Crystal & Case & Functional & Remark & k$_{ion}$ (Maxwellian electrons, k$_{BT}$ = 2 eV) [m³/s] & k$_{ion}$ (Maxwellian electrons, k$_{BT}$ = 3 eV) [m³/s] & k$_{ion}$ (Maxwellian electrons, k$_{BT}$ = 5 eV) [m³/s] & k$_{ion}$ (Maxwellian electrons, k$_{BT}$ = 10 eV) [m³/s] \\
\hline
gaseous Co(CO)(NO) & name: carbonyl(nitrosyl)cobalt & binary-encounter-Bethe (BEB) theory on Hartree-Fock orbitals with an ωB97M-V threshold & not checked against measurements; its ionization threshold is unsure; Hartree-Fock's electronic state may differ from DFT's; spin-contaminated & 2.9e-16 & 1.7e-15 & 9.1e-15 & 4.6e-14 \\
gaseous GeF4(thf) & name: tetrafluoro(tetrahydrofuran)germanium & binary-encounter-Bethe (BEB) theory on Hartree-Fock orbitals with an ωB97M-V threshold & not checked against measurements & 7.5e-17 & 9.8e-16 & 9.8e-15 & 7.3e-14 \\
gaseous CoCp(CO) & name: carbonyl(cyclopentadienyl)cobalt & binary-encounter-Bethe (BEB) theory on Hartree-Fock orbitals with an ωB97M-V threshold & not checked against measurements; Hartree-Fock's electronic state may differ from DFT's & 6.3e-16 & 3.8e-15 & 2.1e-14 & 1e-13 \\
gaseous GeMe(NH2)2 & name: diamido(methyl)germanium & binary-encounter-Bethe (BEB) theory on Hartree-Fock orbitals with an ωB97M-V threshold & not checked against measurements & 6.4e-16 & 3.6e-15 & 1.8e-14 & 8.5e-14 \\